Within rev-vdW-DF2, AlCpI2 adsorbed on Al/Sc-terminated Al3Sc(111) (remark: this method missed its lab check on binding energies) is found to have a harmonic free energy of adsorption at 10 Pa (200 °C) of -1.11 eV, a harmonic free energy of adsorption at 10 Pa (300 °C) of -0.84 eV and a harmonic free energy of adsorption at 10 Pa (400 °C) of -0.56 eV. NHNH adsorbed on the Mo(110) surface was studied in rev-vdW-DF2 (remark: this method missed its lab check on binding energies), where its harmonic free energy of adsorption at 10 Pa (200 °C) equals -2.41 eV, its harmonic free energy of adsorption at 10 Pa (300 °C) equals -2.15 eV and its harmonic free energy of adsorption at 10 Pa (400 °C) equals -1.89 eV. cyclo[CH2CH2CH2CHCH] adsorbed on Si/Ti-terminated C54-TiSi2(131) (axes a < b < c) was studied in rev-vdW-DF2 (remark: this method missed its lab check on binding energies), where its harmonic free energy of adsorption at 10 Pa (200 °C) equals 0.11 eV, its harmonic free energy of adsorption at 10 Pa (300 °C) equals 0.40 eV and its harmonic free energy of adsorption at 10 Pa (400 °C) equals 0.68 eV. SiF3CH3 adsorbed on the Ir(111) surface was studied in optB88-vdW//rev-vdW-DF2 (remark: the same calculation in rev-vdW-DF2 missed its lab check on binding energies), where its harmonic free energy of adsorption at 10 Pa (200 °C) equals 0.73 eV, its harmonic free energy of adsorption at 10 Pa (300 °C) equals 0.95 eV and its harmonic free energy of adsorption at 10 Pa (400 °C) equals 1.17 eV. Within RPBE//rev-vdW-DF2, Al(CH3)3 adsorbed on the Rh(111) surface (remark: the same calculation in rev-vdW-DF2 missed its lab check on binding energies) is found to have a harmonic free energy of adsorption at 10 Pa (200 °C) of 0.50 eV, a harmonic free energy of adsorption at 10 Pa (300 °C) of 0.78 eV and a harmonic free energy of adsorption at 10 Pa (400 °C) of 1.05 eV. SiBr2I2/TiSi(210) (Si termination, lattice parameters b < c < a) was studied in rev-vdW-DF2 (remark: this method missed its lab check on binding energies; an adsorbate has partly split; some starts fell apart, so it may be short-lived), where its harmonic free energy of adsorption at 10 Pa (200 °C) equals -0.88 eV, its harmonic free energy of adsorption at 10 Pa (300 °C) equals -0.62 eV and its harmonic free energy of adsorption at 10 Pa (400 °C) equals -0.35 eV. Within RPBE//rev-vdW-DF2, HfCl4 adsorbed on Si-terminated HfSi(210) (axes b < c < a) (remark: the same calculation in rev-vdW-DF2 missed its lab check on binding energies) is found to have a harmonic free energy of adsorption at 10 Pa (200 °C) of 0.29 eV, a harmonic free energy of adsorption at 10 Pa (300 °C) of 0.57 eV and a harmonic free energy of adsorption at 10 Pa (400 °C) of 0.84 eV. Within RPBE//rev-vdW-DF2, SiCl2* on Si/Ti-terminated Ti5Si3(0001) (remark: the same calculation in rev-vdW-DF2 missed its lab check on binding energies; the program warned about an electronic state; some starts fell apart, so it may be short-lived) is found to have a harmonic free energy of adsorption at 10 Pa (200 °C) of -1.21 eV, a harmonic free energy of adsorption at 10 Pa (300 °C) of -0.94 eV and a harmonic free energy of adsorption at 10 Pa (400 °C) of -0.67 eV. Within r²SCAN+rVV10//rev-vdW-DF2, CH3CH2CH3* on N/Ti-terminated TiN(100) (remark: the same calculation in rev-vdW-DF2 missed its lab check on binding energies) is found to have a harmonic free energy of adsorption at 10 Pa (200 °C) of 0.67 eV, a harmonic free energy of adsorption at 10 Pa (300 °C) of 0.89 eV and a harmonic free energy of adsorption at 10 Pa (400 °C) of 1.11 eV. Within rev-vdW-DF2, AlCl adsorbed on the Al-terminated Al3Ti(110) surface (remark: this method missed its lab check on binding energies) is found to have a harmonic free energy of adsorption at 10 Pa (200 °C) of -0.91 eV, a harmonic free energy of adsorption at 10 Pa (300 °C) of -0.68 eV and a harmonic free energy of adsorption at 10 Pa (400 °C) of -0.45 eV. Within rev-vdW-DF2, AlHF2 adsorbed on the Al-terminated RuAl(100) surface (remark: this method missed its lab check on binding energies) is found to have a harmonic free energy of adsorption at 10 Pa (200 °C) of -1.08 eV, a harmonic free energy of adsorption at 10 Pa (300 °C) of -0.81 eV and a harmonic free energy of adsorption at 10 Pa (400 °C) of -0.54 eV. CH3I adsorbed on Si-terminated NbSi2(10-12) was studied in r²SCAN+rVV10//rev-vdW-DF2 (remark: the same calculation in rev-vdW-DF2 missed its lab check on binding energies), where its harmonic free energy of adsorption at 10 Pa (200 °C) equals 0.40 eV, its harmonic free energy of adsorption at 10 Pa (300 °C) equals 0.62 eV and its harmonic free energy of adsorption at 10 Pa (400 °C) equals 0.84 eV.